Computed values

DFT-PBEsol gives Cu4Hg2Si2S4Te3Se [P1] a volume of 22.2 Å^3/atom.
rMS-RPBEl predicts that a two-dimensional structure of CdI2-type silicon(IV) sulfide (3-layer-thick film) has an electron affinity χ of 4.64 eV.
PBE0 gives a Na atom occupying a Si lattice site (site 2 of 2) in 4H-carborundum [P63mc] (1/16 substitution) a computed energy of the lowest unoccupied state relative to the highest occupied state of 0.000 eV.
DFT-PBEsol predicts that Ba2SrAu6 [P6/mmm] has a density of states within about 0.2 eV of the Fermi energy of 0.330 states/eV per atom, a Hill shear modulus of 18.44 GPa, an E_Hill of 49.79 GPa, a stiffness matrix element C11 of 108.5 GPa, a stiffness matrix element C12 of 80.73 GPa and a stiffness matrix element C13 of 34.86 GPa.
DFT-HSE06 predicts that CaWO4 [P2/c] has an a-axis lattice constant of 5.162 Å, a b-axis lattice constant of 5.858 Å and a c-axis lattice parameter of 5.142 Å.
DFT-HSE06 gives an As atom occupying an O lattice site (next to 4 Al) in magnesium aluminum oxide [Cmcm] (1/40 substitution) a computed maximum gap around the Fermi energy of 2.570 eV, a computed energy of the lowest unoccupied state relative to the highest occupied state of 2.196 eV, a net spin magnetic moment per cell of 1 Bohr magnetons and a maximum atom-resolved spin moment of 0.381 Bohr magnetons.
r²SCAN+rVV10 gives a neutral interstitial H atom in K2Zn3O4 [C2/c] (relative to the pure elements, supercell of 36 atoms) an E_f of 1.43 eV.
SevenNet-l3i5 (machine-learned potential) predicts that a Te atom occupying a Ca lattice site in dicalcium cuprate [Immm] (1/10 substitution) has a substitution energy of 4.90 eV.
DFT-HSE06 gives Nb2CuCS2(11-20) [P3m1] (slab thickness = 6.6 Å) (remark: doubtful: it includes the strain energy of another functional's geometry) a γ_surf of 1.37 J/m².
DFT-HSE06 gives a Ge atom occupying a P lattice site (4-fold site) in CsCd4P3 [P4/mmm] (1/12 substitution) (remark: doubtful) a net spin magnetic moment per cell of 1 Bohr magnetons.
PET-OMat-S (machine-learned potential) predicts that ordered Cs1.5Rb0.5PtBi2 [Amm2] has a formation energy per atom of -0.34 eV atom⁻¹.
DFT-PBEsol predicts that ordered Hf0.2Ti0.8N [I4/mmm] has a formation energy per atom of -1.89 eV atom⁻¹.
DFT-r2SCAN gives Pt substituting for Ir (site 2 of 2) in WFeIr6 [P4/mmm] (1 in 24) a substitution energy of -0.06 eV.
DFT-HSE06 predicts that RbBa2TaO5(1 0 0) [Immm] (slab thickness = 6.1 Å) has an ionisation energy of 4.24 eV.
DFT-HSE06 predicts that a Ga atom occupying a Si lattice site (3-fold site) in La2CuSi2 [C2/m] (1/12 substitution) has a density of states within about 0.4 eV of the Fermi energy of 0.475 states/eV per atom.
HSE03 predicts that PtAu5(0 1 0) [Cmmm] (slab thickness = 6.0 Å) (remark: doubtful: it includes the strain energy of another functional's geometry) has a γ_surf of 1.03 J/m².
DFT-r2SCAN gives the (11-20) surface of Hf2WTiC4 [R3m] (7.9 Å film) a density of states within about 0.2 eV of the Fermi energy of 0.284 states/eV per atom.
DFT-PBEsol predicts that the (100) surface of CaLa2Pt2 [P4/mbm] (11.9 Å film) has a workfunction of 2.84 eV.
DFT-HSE06 predicts that a neutral interstitial H atom in keutschite (AgCu2AsS4) (relative to the pure elements, supercell of 40 atoms) (remark: doubtful: it includes the strain energy of another functional's geometry) has an E_f of 1.41 eV.
DFT-r2SCAN predicts that a Hg atom occupying a Na lattice site (site 1 of 2) in Na2LiIrCl6 [R3] (1/8 substitution) has a net spin magnetic moment per cell of 1 Bohr magnetons and a maximum atom-resolved spin moment of 0.398 Bohr magnetons.
DFT-PBEsol predicts that Hf2NiCu3Al2(11-20) [P3m1] (slab thickness = 6.2 Å) has a density of states within about 0.2 eV of the Fermi energy of 0.695 states/eV per atom.
HSE06+D3(BJ) predicts that HfNb2Te6 [C2/m] (remark: doubtful: it includes the strain energy of another functional's geometry) has a formation energy per atom of -0.60 eV atom⁻¹.
MACE-MPA-0 (machine-learned potential) gives Sc3RuCoAl3Ga [P-6] a Hill shear modulus of 57.44 GPa, an E_Hill of 146.1 GPa, a stiffness matrix element C11 of 184.8 GPa, a stiffness matrix element C12 of 71.72 GPa, a stiffness matrix element C13 of 79.73 GPa and a stiffness matrix element C33 of 136.0 GPa.
DFT-HSE06 gives a thin (110)-oriented layer of Hf4C3N (~11 Å slab cut parallel to {100} of the cubic parent structure, with O occupying the outermost C sites) a workfunction of 2.68 eV.